Relaxed structures from a DFT study of F on O's site next to Y on Zr's site in HfZrO4 (Pc); polar orthorhombic phase, Hf and Zr in alternate (001) planes, on the O site with 1 Hf and 2 Zr at a mean 2.11 Å

They can include metastable forms, forms that only their symmetry keeps from distorting, and reference structures, such as a clean host or a free molecule. Many lattices were held, and may come from another functional. Learned potentials proposed many of the starting structures, and made any amorphous part.

A supercell with the defect (1 F, 24 Hf, 95 O, 1 Y and 23 Zr atoms, charge +1, net moment 1 μB), relaxed in HSE06:
144
Lattice="-5.2731 -10.1022 5.0861 -5.25 5.0511 -10.1482 5.2808 -5.0511 -10.1641" pbc="T T T"
Zr -0.122 -1.201 -17.775
O -1.384 -4.853 -16.49
O -1.352 0.185 -16.498
O -0.69 -2.19 -15.956
Hf -2.429 -6.212 -15.237
Hf 0.199 -3.884 -15.231
Hf -2.426 -1.175 -15.229
O -3.78 -5.183 -13.995
O -1.167 -4.898 -13.967
O -3.799 -0.174 -13.967
O -1.175 0.165 -13.949
F -4.556 -8.003 -13.473
O -1.976 -7.25 -13.432
O -4.557 -2.87 -13.417
O 0.714 -2.877 -13.434
O -1.911 -2.187 -13.437
Zr -2.681 -8.978 -12.658
Zr -0.151 -6.243 -12.684
Y -5.417 -6.141 -12.686
Zr -2.769 -3.856 -12.671
Zr 2.472 -3.869 -12.702
Zr -0.148 -1.209 -12.657
Zr -2.765 1.195 -12.673
O -3.982 -10.319 -11.415
O -1.388 -9.929 -11.398
O 1.227 -5.246 -11.421
O -1.388 -4.867 -11.408
O 3.865 -4.871 -11.431
O -4.035 -0.159 -11.411
O -1.397 0.183 -11.402
O -3.987 -5.166 -11.334
O -3.479 -7.85 -10.956
O -0.774 -7.284 -10.903
O 1.904 -2.854 -10.901
O -3.349 -2.806 -10.876
O -5.974 -2.176 -10.851
O -0.715 -2.199 -10.866
O -3.344 2.199 -10.861
O -6.131 -7.37 -10.785
Hf 2.818 -6.242 -10.161
Hf -2.421 -11.319 -10.137
Hf -5.027 -9.048 -10.105
Hf 0.191 -8.922 -10.141
Hf -2.463 -6.209 -10.15
Hf 0.192 -3.88 -10.148
Hf -5.061 -3.84 -10.113
Hf -2.445 -1.16 -10.133
Hf -5.077 1.177 -10.146
O -3.811 -10.298 -8.882
O -1.186 -9.931 -8.896
O 1.451 -5.235 -8.905
O -6.445 -4.864 -8.852
O -1.193 -4.88 -8.891
O 4.106 -4.88 -8.916
O -3.828 -0.174 -8.884
O -6.455 0.191 -8.88
O -1.195 0.193 -8.881
O -3.822 -5.23 -8.849
O -4.553 -7.925 -8.372
O 0.712 -7.91 -8.36
O -1.922 -7.241 -8.365
O 3.351 -7.224 -8.363
O -4.542 2.186 -8.351
O -1.915 -12.296 -8.349
O -7.208 -7.191 -8.276
O -4.545 -2.859 -8.325
O 0.706 -2.892 -8.331
O -7.188 -2.168 -8.333
O -1.916 -2.172 -8.336
Zr 2.507 -3.871 -7.656
Zr -0.143 -11.278 -7.606
Zr -2.768 -8.912 -7.592
Zr 2.484 -8.91 -7.617
Zr -5.409 -6.246 -7.579
Zr -0.15 -6.23 -7.606
Zr -2.776 -3.864 -7.592
Zr -8.033 -3.834 -7.561
Zr -5.413 -1.169 -7.602
Zr -0.142 -1.185 -7.612
Zr -2.774 1.178 -7.604
O -1.398 -9.933 -6.355
O -4.039 -10.279 -6.33
O 1.235 -10.277 -6.345
O -9.31 -5.255 -6.336
O -4.037 -5.23 -6.31
O 1.239 -5.201 -6.341
O -6.673 -4.866 -6.298
O -1.402 -4.87 -6.329
O -4.037 -0.187 -6.332
O -1.403 0.175 -6.332
O -0.708 -12.305 -5.788
O -3.35 -7.903 -5.8
O 1.909 -7.88 -5.82
O -5.976 -7.25 -5.766
O -0.723 -7.242 -5.804
O -8.639 -2.859 -5.761
O -3.336 -2.856 -5.778
O 2.051 -2.812 -5.814
O -5.99 -2.198 -5.796
O -0.664 -2.201 -5.781
O -3.342 2.173 -5.782
Hf 0.147 -14.046 -5.176
Hf -2.454 -11.276 -5.074
Hf -5.081 -8.938 -5.063
Hf 0.182 -8.914 -5.077
Hf -7.707 -6.238 -5.052
Hf -2.45 -6.227 -5.061
Hf -5.076 -3.867 -5.064
Hf 0.184 -3.901 -5.061
Hf -2.442 -1.173 -5.069
O -1.288 -9.818 -3.861
O -3.856 -10.306 -3.796
O -9.076 -5.186 -3.807
O -3.82 -5.225 -3.799
O -6.436 -4.879 -3.784
O -1.176 -4.864 -3.819
O -3.825 -0.187 -3.815
O -1.198 0.171 -3.811
O -1.941 -12.332 -3.345
O -4.553 -7.928 -3.273
O -4.578 -2.871 -3.262
O 0.724 -2.859 -3.304
O -1.932 -2.185 -3.271
O -7.195 -7.218 -3.242
O -1.945 -7.191 -3.24
Zr -0.166 -1.209 -2.551
Zr -2.791 -8.91 -2.531
Zr -5.393 -6.252 -2.526
Zr -0.151 -6.239 -2.519
Zr -2.793 -3.868 -2.525
O -1.42 -4.857 -1.257
O -4.052 -10.27 -1.23
O -1.436 -9.892 -1.196
O -4.052 -5.225 -1.246
O -3.371 -7.889 -0.706
O -5.987 -7.249 -0.713
O -3.375 -2.848 -0.72
O -0.729 -2.197 -0.731
Hf -5.096 -8.912 0.027
Hf -2.46 -6.219 0.007
Hf -2.509 -11.176 0.08
O -3.853 -10.242 1.302
O -3.835 -5.222 1.271
O -4.57 -7.917 1.834
